{"formula": "NH4CdCl3-type rubidium tin triiodide", "xc": "r²SCAN+rVV10", "electron effective mass along the b axis [m_0]": 0.23, "effective mass of electrons along the crystallographic a axis [m_0]": 1.1, "electron m* (∥ c) [m_0]": 20}
{"formula": "orthorhombic Ca₂ScGaTe₅", "sg": "Cmc2₁, No. 36", "xc": "r²SCAN+rVV10", "effective mass of electrons along the crystallographic a axis [m_0]": 0.19, "electron m* (∥ c) [m_0]": 0.30, "electron effective mass along the b axis [m_0]": 4.8}
{"formula": "monoclinic La₄TiO₄Se₄", "sg": "C2/m, No. 12", "xc": "DFT-r2SCAN", "electron effective mass along the b axis [m_0]": 0.29, "effective electron mass at 8° to the a* axis [m_0]": 9.6}
{"formula": "monoclinic Ba₆Bi₂AsN", "sg": "P2₁/c, No. 14", "xc": "r²SCAN+rVV10", "electron effective mass along the b axis [m_0]": 0.21, "effective mass mn* for electrons 17° away from the a axis [m_0]": 0.43, "electron mass 17° off the ab-plane normal [m_0]": 0.52}
{"formula": "BaSnO3", "sg": "P21/c", "xc": "DFT-r2SCAN", "electron mass 2° off the ab-plane normal [m_0]": 0.36, "electron effective mass along the b axis [m_0]": 0.39, "effective mass mn* for electrons 2° away from the a axis [m_0]": 0.51, "experiment": "BaSnO3 (cubic perovskite, Pm-3m): electron mass 0.19 m_e (film, 1.6e+19 carriers per cm³, n-type doped)"}
{"formula": "Y6IrI10", "sg": "P-1", "xc": "r²SCAN+rVV10", "effective electron mass at 17° to the [1−11] direction [m_0]": 6.9, "effective electron mass at 9° to the [10−1] direction [m_0]": 8.9, "effective electron mass at 14° to the [111] direction [m_0]": 20}
{"formula": "triclinic YbB₂O₄Cl", "sg": "P-1, No. 2", "xc": "DFT-r2SCAN", "electron m* at 3° relative to the c axis [m_0]": 14, "effective mass mn* for electrons 9° away from the a axis [m_0]": 20}
{"formula": "C11H9F2NO3", "sg": "P21", "xc": "r²SCAN+rVV10", "electron effective mass along the b axis [m_0]": 8.0, "electron m* at 6° relative to the c axis [m_0]": 20}